Compound & Symmetry & Theory & Result \\
\hline
Br8 In3 Tl1 & C2/m & r2SCAN+rVV10 & formation energy -0.90 eV/atom \\
Ba1 Ga1 Pt3 Si1 & Cmcm & r²SCAN & permittivity at 633 nm (ε1) 0.30; permittivity at 633 nm (ε2) 12 \\
Sr2BiF2 & I4/mmm & r²SCAN & field gradient Vzz (Sr) -0.44 ×10²¹ V/m²; field gradient's asymmetry (Sr) 0.00; quadrupole coupling size (Sr) 3.27 MHz; highest NQR line (Sr) 0.545 MHz; field gradient Vzz (Bi) -75.7 ×10²¹ V/m²; field gradient's asymmetry (Bi) 0.00 \\
Pb2 S6 Ta1 Tl3 & C2/m & r2SCAN+rVV10 shifted to the HSE06 gap & refractive index at 589 nm (along c) 4.27; refractive index at 589 nm (along b) 4.59; refractive index at 589 nm (perpendicular to the bc plane) 4.72 \\
C16H14CoN4O2S2 & P-1 & r2SCAN+rVV10 & gap slope with pressure -46.1 meV/GPa; calculated gap slope with log volume 0.53 eV; calculated least direct gap slope with log volume 0.37 eV; log moment slope with log volume -0.03; hydrostatic bulk modulus 11.5 GPa \\
Sc2 Si2 Zn1 & P4/mbm & r²SCAN & permittivity at 633 nm (ε1) 6.0; permittivity at 633 nm (ε2) 18 \\
Ir1 Pd2 Ti3 & P4/mmm & r²SCAN & nearest neighbours (Ti–Ir) 2.69 Å; nearest neighbours (Ti–Pd) 2.78 Å \\
Fe1 Sn3 Te1 & Pm-3m & r2SCAN+rVV10 & electrons per atom (filled shells, Fe 3d) 7.2; band centre from the valence band top (filled shells, Fe 3d) -1.38 eV; electrons per atom (filled shells, Sn 5s) 1.6; band centre from the valence band top (filled shells, Sn 5s) -6.85 eV; electrons per atom (filled shells, Sn 5p) 2.2; electrons per atom (filled shells, Te 5s) 1.9 \\
Co1 Ga3 Y3 & C2/m & r²SCAN & electrons per atom (filled shells, Y 4d) 2.0; band centre from the Fermi level (filled shells, Y 4d) -1.78 eV; electrons per atom (filled shells, Co 3d) 7.7; band centre from the Fermi level (filled shells, Co 3d) -2.03 eV; electrons per atom (filled shells, Ga 4s) 1.1; band centre from the Fermi level (filled shells, Ga 4s) -6.36 eV \\
Hf1 Ir2 Li2 Sn2 Ti1 & P-4m2 & r²SCAN & distance to the next valence band 0.02 eV \\
Ge1 S4 Tl2 Zn1 & I-42m & r2SCAN+rVV10 shifted to the HSE06 gap & calculated onset above band gap 1.21 eV; onset of direct absorption at 10 per μm 2.77 eV; direct absorption at 589 nm 0.12 per μm; efficiency of an ideal solar cell 0.5 μm thick by direct absorption 7.5 % \\
Rb3 Se6 Tm1 Y2 & C2/m & r2SCAN+rVV10 & electron mass (along b) 0.47 m_e; electron mass (along a) 0.47 m_e; electron mass (normal to the ab plane) 0.69 m_e \\